Calculated properties

CsCoO2 (space group Fd-3m) by r²SCAN+rVV10 => formation energy from the elements -1.38 eV per atom
Na2ThAs2 (space group P-3m1) by MACE-MPA-0 (machine-learned potential) => formation energy from the elements -0.82 eV per atom
Ag2InGaGeO6 (space group C2) by LDA (remark: doubtful: it includes the strain energy of another functional's geometry) => formation energy from the elements -1.47 eV per atom
Sc2GeTe4 (space group Fd-3m) by SevenNet-0 (machine-learned potential) => formation energy from the elements -0.91 eV per atom
In3AlAs4 (space group Cm), P1-type order, 46% pairs of dissimilar atoms by LDA (remark: doubtful: it includes the strain energy of another functional's geometry) => formation energy from the elements -0.25 eV per atom
CaRhCoSnSi (space group Imm2) by PBEsol => formation energy from the elements -0.61 eV per atom
MoWIr4Cd2 (space group P4/mmm) by TM (remark: doubtful: it includes the strain energy of another functional's geometry) => formation energy from the elements -0.14 eV per atom
TiZrVS6 (space group P3m1) by rev-vdW-DF2 => formation energy from the elements -1.35 eV per atom